DFT results

When a surface Al atom (bonded to 4 N, and to In of the adsorbate; 1.0 Å below the adsorbate-free surface's top heavy atom) beside intact adsorbed InMe3 on clean (101̄0) surface of AlN (surface coverage 1.08 nm⁻²) is calculated with r2SCAN on r2SCAN+rVV10 geometries (remark: partly dissociated, with a bond stretched by over 18%; at best metastable, as a reacted form is lower), the Bader charge on Al in the ground state is 2.39 e and the Al Bader charge (core-hole state, incl. hole charge) is 2.67 e.

We ran r2SCAN on r2SCAN+rVV10 geometries on a surface Al atom (bonded to 3 O, and to F of the adsorbate; 0.3 Å above the adsorbate-free surface's top heavy atom) beside intact adsorbed XeF2 on bare α-Al₂O₃ (0001) substrate (surface coverage 0.73 nm⁻²) (remark: at best metastable, as a reacted form is lower) and found that its Bader charge on Al in the ground state is 2.49 e and its Al Bader charge (core-hole state, incl. hole charge) is 3.00 e.

When isolated Al atom on a suspended pristine 1H-MoS₂ monolayer (at its adsorption site) is calculated with r2SCAN+rVV10, the Bader charge of Al is 1.02 e, the distance of closest approach between Al and S atoms is 2.56 angstrom and the distance of closest approach between Al and Mo atoms is 3.29 angstrom.

When a surface Al atom (bonded to 6 Ru and 4 Al, and to Cl and Mo of the adsorbate; 0.2 Å below the adsorbate-free surface's top heavy atom) beside intact adsorbed MoO2Cl2 on bare RuAl(110) (coverage 1.00 per nm²) is calculated with r2SCAN on r2SCAN+rVV10 geometries (remark: partly dissociated, with a bond stretched by over 18%; at best metastable, as a reacted form is lower), the Bader charge on Al in the ground state is 1.97 e and the Al Bader charge (core-hole state, incl. hole charge) is 0.59 e.

We ran r2SCAN on r2SCAN+rVV10 geometries on an Al atom (bonded to 2 C and Cl, and to O of the surface) of intact adsorbed AlMe2Cl on amorphous InGaZnO₄ with 6.9 OH groups/nm² (surface coverage 0.86 nm⁻²) (remark: one small patch, and a learned potential made the glass; the surface is metastable, as it has a lower form; a bond of the surface opens) and found that its Bader charge on Al in the ground state is 2.34 e, its Al Bader charge (core-hole state, incl. hole charge) is 2.48 e and its extra electrons in the adsorbate's Bader volumes with the core hole relative to the ground state (overestimate of charge transfer) is 0.20.

We ran r2SCAN on r2SCAN+rVV10 geometries on a surface Al atom (bonded to 6 Ni and 4 Al, and to Cl of the adsorbate; level with the adsorbate-free surface's top heavy atom; one of 2 alike) beside reacted SiH3Cl (split into SiH3 (on Ni) and Cl (on Al and Ni)) on bare NiAl(110) (coverage 1.08 per nm²) (remark: other products may be lower) and found that its Bader charge on Al in the ground state is 1.68 e, its Al Bader charge (core-hole state, incl. hole charge) is 0.18 e and its range of initial-state Al 2p3/2 core-level shifts among like atoms (max − min) is 0.06 eV.

When an Al atom (bonded to 4 O at 1.77 to 1.79 Å; 3.2 Å into the amorphous Al2O3 from the electrode's outer plane) in a stack of amorphous Al₂O₃ capacitor with Mo(110) electrodes and 6.2 excess O atoms per nm² is calculated with DFT-r2SCAN (remark: one small model of the interface; the stack has a lower, rebuilt form), the Bader charge on Al in the ground state is 2.58 e and the core-hole-induced increase in on-site electron occupation for bands within about 1 eV of EF is 0.02.

We ran r2SCAN on r2SCAN+rVV10 geometries on an Al atom (bonded to 2 C and Cl, and to O of the surface) of intact adsorbed AlMe2Cl on hydroxylated monoclinic HfO₂(1̄11) surface (2.3 terminal OH/nm², 2.3 bridging OH/nm²) (surface coverage 0.76 nm⁻²) and found that its Bader charge on Al in the ground state is 2.35 e, its Al Bader charge (core-hole state, incl. hole charge) is 2.50 e and its extra electrons in the adsorbate's Bader volumes with the core hole relative to the ground state (overestimate of charge transfer) is 0.21.